[HSEsol] CsNaF2 in R-3m, (11-20) surface, 5.7 Å film: electron affinity (EA) = 0.96 eV